r²SCAN-D4/SMD//B3LYP-D4 gives the reaction of SiH2(GeH3)–GeH3 (model compound for SiGe) with HF and the H3O⁺ ion that cleaves the Si–Ge linkage in water (microsolvated by 3 additional H2O, c(preassociated etchant) = 1 mol/L, associative path) (remark: this method missed its lab check; in ωB97M-V/SMD it lies below a neighboring minimum, so is no barrier from that side) a Gibbs free energy change at 25 °C from the separated reactants to the third transition state (2 H transfers) of 119.7 kJ/mol.
ωB97M-V/SMD//B3LYP-D4 predicts that the aqueous cleavage of the Si-O bond of Si(OH)2-O in the ring Si(OH)2O(SiH2O)3 (a cluster model of SiO2) by HF with HCl (microsolvated by 3 additional H2O, c(preassociated etchant) = 1 mol/L, associative path) (remark: this method missed its lab check; in ωB97M-V/SMD it lies below a neighboring minimum, so is no barrier from that side) has a G(TS3, H transfer) − G(isolated reactants) at 25 °C of 43.2 kJ/mol and a Gibbs free energy change at 25 °C on going from the separated reactants to transition state 4 (breaking of the Si-O bond) of 39.1 kJ/mol.
r²SCAN-D4/SMD//B3LYP-D4 gives aqueous Si-O scission with F⁻ as the etching species (SiF3-OSiH3 cluster for SiO2) (associative attack at 1 molar etchant, with 4 more water molecules included explicitly) (remark: this method missed its lab check; in ωB97M-V/SMD it lies below a neighboring minimum, so is no barrier from that side) a Gibbs free energy change at 25 °C from the separated reactants to the third transition state (2 H transfers) of -15.7 kJ/mol and a Gibbs free energy of the fourth transition state (H transfer) relative to the separated reactants at 25 °C of -16.4 kJ/mol.
r²SCAN-D4/SMD//B3LYP-D4 gives the SiF3-NHSiF3 + HF reaction in water (Si–N bond breaking, silicon nitride cluster model) (associative attack at 1 molar etchant, with 3 more water molecules included explicitly) (remark: this method missed its lab check; in ωB97M-V/SMD it lies below a neighboring minimum, so is no barrier from that side) a G(TS3, H transfer) − G(isolated reactants) at 25 °C of -8.3 kJ/mol.
ωB97M-V/SMD//B3LYP-D4 gives the breaking of the Sn-O bond in a cluster model of SnO2, Sn(OH)3-OSn(OH)3, on reaction with HF in the aqueous phase (6 extra explicit H2O, [etchant] = 1 M, incoming ligand coordinates to the metal first) (remark: this method missed its lab check; the vibrations don't confirm a saddle; includes the metal's uptake of water; the metal may hold too few waters; forms with a further bridge, which can be much lower, were left out) a free energy at 25 °C of the third activated complex (cleavage of the Sn-O bond) with the separated reactants taken as zero of -89.1 kJ/mol.
ωB97M-V/C-PCM//B3LYP-D4 predicts that the aqueous cleavage of the Si-O bond of Si(OH)3-OB(OH)3⁻ (a cluster model of borosilicate glass) by HF2⁻ with NH4⁺ (microsolvated by 3 additional H2O, c(preassociated etchant) = 1 mol/L, associative path) (remark: this method missed its lab check; in ωB97M-V/SMD it lies below a neighboring minimum, so is no barrier from that side) has a free energy at 25 °C of the third activated complex (cleavage of the Si-O bond) with the separated reactants taken as zero of 6.9 kJ/mol.
ωB97M-V/C-PCM//B3LYP-D4 gives HF2⁻-mediated Si–Ge bond breaking with NH4⁺ participation in the SiGe model compound SiH(OH)2-GeH3 in water (microsolvated by 3 additional H2O, c(preassociated etchant) = 1 mol/L, associative path) (remark: this method missed its lab check; in ωB97M-V/SMD it lies below a neighboring minimum, so is no barrier from that side) a G(TS3, H transfer) − G(isolated reactants) at 25 °C of 21.6 kJ/mol.
r²SCAN-D4/SMD//B3LYP-D4 gives the aqueous cleavage of the Si-O bond of SiF-O at a corner of the prism Si6O9, on the edge between its two triangles, whose other corners bear H (a cluster model of SiO2) by HF (associative attack at 1 molar etchant, with 3 more water molecules included explicitly) (remark: this method missed its lab check; in ωB97M-V/SMD it lies below a neighboring minimum, so is no barrier from that side) a G(TS3, H transfer) − G(isolated reactants) at 25 °C of 39.1 kJ/mol.
r²SCAN-D4/SMD//B3LYP-D4 predicts that hydrolytic Si–O cleavage facilitated by aqueous H2PO4⁻ in a Si(OSiH3)3-OH cluster representing SiO2 (associative attack at 1 molar etchant, with 3 more water molecules included explicitly) (remark: this method missed its lab check; in ωB97M-V/SMD it lies below a neighboring minimum, so is no barrier from that side) has a G(TS3, H transfer) − G(isolated reactants) at 25 °C of 47.3 kJ/mol.
PBE0-D3(BJ)/SMD//B3LYP-D4 predicts that the Si-N cleavage reaction in silicon nitride wet etching by aqueous OH⁻ (model cluster Si(OH)3-NHSiH3) (1 extra explicit H2O, 1 M etchant, associative mechanism) (remark: this method missed its lab check; in ωB97M-V/SMD it lies below a neighboring minimum, so is no barrier from that side; with so few waters the separated reactants lie too high, so the etchant seems too reactive) has a relative Gibbs energy of TS3 (Si-N scission and H transfer, 25 °C, separated reactants = 0) of 18.4 kJ/mol.
r²SCAN-D4/SMD//B3LYP-D4 predicts that the aqueous Si-N bond cleavage of SiF2-NH within the ring cluster SiF2NH(SiH2NH) (silicon nitride model) by F⁻ (associative attack at 1 molar etchant, with 3 more water molecules included explicitly) (remark: this method missed its lab check; no saddle was found, so a constrained structure stands in for it) has a free energy at 25 °C of the third activated complex (cleavage of the Si-N bond) with the separated reactants taken as zero of -8.9 kJ/mol.
LC-ωPBE-D3(BJ)/SMD//B3LYP-D4 gives the wet-etch step in which aqueous HF2⁻ breaks the W-O bond of the WO3 cluster model WO2(OH)-OWO2OH (2 extra explicit H2O, [etchant] = 1 M, incoming ligand coordinates to the metal first) (remark: this method missed its lab check; no saddle was found, so a constrained structure stands in for it; includes the metal's uptake of water; the metal may hold too few waters; forms with a further bridge, which can be much lower, were left out) a free energy at 25 °C of the third activated complex (cleavage of the W-O bond) with the separated reactants taken as zero of -56.5 kJ/mol.